Calculated properties

We ran DFT-r2SCAN on a (010) slab of orthorhombic YCu₄Si₂ in Cmmm (remark: on (010), next to Si and Y) and found that its activation barrier Ea for H₂(ads) dissociation calculated with the r2SCAN functional is 0.20 eV, its H₂ dissociation TS energy (r2SCAN) is 0.00 eV and its EFS(H₂ dissociation, adjacent fragments, r²SCAN) is -0.39 eV.
When a (314̄) slab of monoclinic Nd₄Mg₇Ge₆ in C2/m is calculated with DFT-r2SCAN (remark: on (31−4), next to Ge, Mg and Nd), the activation barrier Ea for H₂(ads) dissociation calculated with the r2SCAN functional is 0.37 eV, the Ea(H₂(g) dissociative adsorption, r2SCAN) is 0.134 eV, the EFS(H₂ dissociation, adjacent fragments, r²SCAN) is -0.15 eV and the H₂ dissociation TS energy (r2SCAN) is 0.13 eV.
We ran DFT-r2SCAN on the (112) surface of MnCo2Ga4 in P4/mmm (remark: on (112), next to Co) and found that its activation barrier Ea for H₂(ads) dissociation calculated with the r2SCAN functional is 0.03 eV and its H₂ dissociation TS energy (r2SCAN) is -0.67 eV.
When a (100) slab of cubic Sc₃ZnN in Pm3̄m is calculated with DFT-r2SCAN (remark: on the Sc2N side of (100), next to Sc), the activation barrier Ea for H₂(ads) dissociation calculated with the r2SCAN functional is 0.24 eV, the EFS(H₂ dissociation, adjacent fragments, r²SCAN) is -2.11 eV and the H₂ dissociation TS energy (r2SCAN) is -0.07 eV.
We ran DFT-r2SCAN on a (001) slab of tetragonal HfMoN in P4/nmm (remark: on (001), next to Hf and N) and found that its activation barrier Ea for H₂(ads) dissociation calculated with the r2SCAN functional is 0.74 eV, its Ea(H₂(g) dissociative adsorption, r2SCAN) is 0.564 eV, its EFS(H₂ dissociation, adjacent fragments, r²SCAN) is 0.49 eV and its H₂ dissociation TS energy (r2SCAN) is 0.56 eV.
We ran DFT-r2SCAN on a (100) slab of orthorhombic V₁₁Ge₈ in Pnma (remark: on (100), next to V) and found that its activation barrier Ea for H₂(ads) dissociation calculated with the r2SCAN functional is 0.23 eV, its EFS(H₂ dissociation, adjacent fragments, r²SCAN) is -1.32 eV and its H₂ dissociation TS energy (r2SCAN) is -0.28 eV.
When a (131) slab of monoclinic Sc₅HfN₆ in C2/m is calculated with DFT-r2SCAN (remark: on (131), next to N and Sc), the activation barrier Ea for H₂(ads) dissociation calculated with the r2SCAN functional is 0.59 eV, the Ea(H₂(g) dissociative adsorption, r2SCAN) is 0.498 eV, the EFS(H₂ dissociation, adjacent fragments, r²SCAN) is 0.35 eV and the H₂ dissociation TS energy (r2SCAN) is 0.50 eV.
We ran DFT-r2SCAN on a (011̄5) slab of rhombohedral Zr₄Al₂S in R3̄m (remark: on (01−15), next to Zr) and found that its activation barrier Ea for H₂(ads) dissociation calculated with the r2SCAN functional is 0.04 eV, its H₂ dissociation TS energy (r2SCAN) is -0.20 eV and its EFS(H₂ dissociation, adjacent fragments, r²SCAN) is -2.69 eV.
We ran DFT-r2SCAN on the (001) surface of Sc2O in I41/amd (remark: on (001), next to Sc) and found that its activation barrier Ea for H₂(ads) dissociation calculated with the r2SCAN functional is 0.20 eV, its EFS(H₂ dissociation, adjacent fragments, r²SCAN) is -1.96 eV and its H₂ dissociation TS energy (r2SCAN) is -0.22 eV.
When a (100) slab of tetragonal Na₂ZnSnS₄ is calculated with DFT-r2SCAN (remark: on (100), next to S and Zn), the activation barrier Ea for H₂(ads) dissociation calculated with the r2SCAN functional is 1.23 eV, the Ea(H₂(g) dissociative adsorption, r2SCAN) is 1.133 eV and the H₂ dissociation TS energy (r2SCAN) is 1.13 eV.
We ran DFT-r2SCAN on a (010) slab of monoclinic SrMg₉Ga₃ in C2/m (remark: on the SrMgGa side of (010), next to Mg and Sr) and found that its activation barrier Ea for H₂(ads) dissociation calculated with the r2SCAN functional is 0.50 eV, its Ea(H₂(g) dissociative adsorption, r2SCAN) is 0.423 eV, its EFS(H₂ dissociation, adjacent fragments, r²SCAN) is -0.79 eV and its H₂ dissociation TS energy (r2SCAN) is 0.42 eV.
We ran DFT-r2SCAN on a (201) slab of monoclinic Zr₄N₅ in C2/m (remark: on (201), next to N and Zr) and found that its activation barrier Ea for H₂(ads) dissociation calculated with the r2SCAN functional is 0.65 eV, its Ea(H₂(g) dissociative adsorption, r2SCAN) is 0.495 eV and its H₂ dissociation TS energy (r2SCAN) is 0.50 eV.
We ran DFT-r2SCAN on the (100) surface of TiSnO4 in Cmmm (remark: on (100), nearest to O and Ti) and found that its activation barrier Ea for H₂(ads) dissociation calculated with the r2SCAN functional is 0.22 eV and its H₂ dissociation TS energy (r2SCAN) is -0.04 eV.
When the (100) surface of LaPt2Zn4 in P42/mnm is calculated with DFT-r2SCAN (remark: on (100), next to La, Pt and Zn), the activation barrier Ea for H₂(ads) dissociation calculated with the r2SCAN functional is 0.57 eV, the Ea(H₂(g) dissociative adsorption, r2SCAN) is 0.485 eV, the EFS(H₂ dissociation, adjacent fragments, r²SCAN) is -0.44 eV and the H₂ dissociation TS energy (r2SCAN) is 0.49 eV.
When a (130) slab of orthorhombic LaSnBi in Cmcm is calculated with DFT-r2SCAN (remark: on (130), next to La and Sn), the activation barrier Ea for H₂(ads) dissociation calculated with the r2SCAN functional is 0.26 eV, the Ea(H₂(g) dissociative adsorption, r2SCAN) is 0.044 eV, the EFS(H₂ dissociation, adjacent fragments, r²SCAN) is -0.24 eV and the H₂ dissociation TS energy (r2SCAN) is 0.04 eV.
We ran DFT-r2SCAN on a (210) slab of orthorhombic WFeB in Pnma (remark: on (210), next to W) and found that its activation barrier Ea for H₂(ads) dissociation calculated with the r2SCAN functional is 0.18 eV and its H₂ dissociation TS energy (r2SCAN) is -0.42 eV.
When a (100) slab of tetragonal Sc₄SbTe₃ in I4/mmm is calculated with DFT-r2SCAN (remark: on (100), next to Sc), the activation barrier Ea for H₂(ads) dissociation calculated with the r2SCAN functional is 1.08 eV, the Ea(H₂(g) dissociative adsorption, r2SCAN) is 0.868 eV and the H₂ dissociation TS energy (r2SCAN) is 0.87 eV.
We ran DFT-r2SCAN on a (101̄1) slab of trigonal Sc₉Ga₃O₂ in P3̄m1 (remark: on the Sc3O side of (10−11), next to Sc) and found that its activation barrier Ea for H₂(ads) dissociation calculated with the r2SCAN functional is 0.27 eV, its EFS(H₂ dissociation, adjacent fragments, r²SCAN) is -2.04 eV and its H₂ dissociation TS energy (r2SCAN) is -0.13 eV.
When a (111) slab of eta-carbide-type Ti₄Cu₂O is calculated with DFT-r2SCAN (remark: on the Ti side of (111), next to Ti), the activation barrier Ea for H₂(ads) dissociation calculated with the r2SCAN functional is 0.02 eV, the EFS(H₂ dissociation, adjacent fragments, r²SCAN) is -2.32 eV and the H₂ dissociation TS energy (r2SCAN) is -0.58 eV.
When a (011) slab of orthorhombic NiAuIn in Imma is calculated with DFT-r2SCAN (remark: on (011), next to Ni), the activation barrier Ea for H₂(ads) dissociation calculated with the r2SCAN functional is 0.11 eV and the H₂ dissociation TS energy (r2SCAN) is -0.12 eV.
We ran DFT-r2SCAN on a (001) slab of monoclinic Ti₉In₃O₂ in C2/m (remark: on the O side of (001), next to Ti) and found that its activation barrier Ea for H₂(ads) dissociation calculated with the r2SCAN functional is 0.06 eV, its EFS(H₂ dissociation, adjacent fragments, r²SCAN) is -1.24 eV and its H₂ dissociation TS energy (r2SCAN) is -0.14 eV.
We ran DFT-r2SCAN on a (102) slab of tetragonal ErCuAs₂ in P4/nmm (remark: on (102), nearest to As and Er) and found that its activation barrier Ea for H₂(ads) dissociation calculated with the r2SCAN functional is 0.67 eV, its Ea(H₂(g) dissociative adsorption, r2SCAN) is 0.483 eV, its EFS(H₂ dissociation, adjacent fragments, r²SCAN) is -0.14 eV and its H₂ dissociation TS energy (r2SCAN) is 0.48 eV.
We ran DFT-r2SCAN on a (010) slab of orthorhombic ZrGe in Cmcm (remark: on (010), next to Ge and Zr) and found that its activation barrier Ea for H₂(ads) dissociation calculated with the r2SCAN functional is 0.99 eV, its Ea(H₂(g) dissociative adsorption, r2SCAN) is 0.677 eV, its EFS(H₂ dissociation, adjacent fragments, r²SCAN) is 0.55 eV and its H₂ dissociation TS energy (r2SCAN) is 0.68 eV.
We ran DFT-r2SCAN on the (110) surface of MgGeP2 in I-42d (remark: on (110), next to Mg and P) and found that its activation barrier Ea for H₂(ads) dissociation calculated with the r2SCAN functional is 0.69 eV, its Ea(H₂(g) dissociative adsorption, r2SCAN) is 0.547 eV, its EFS(H₂ dissociation, adjacent fragments, r²SCAN) is 0.48 eV and its H₂ dissociation TS energy (r2SCAN) is 0.55 eV.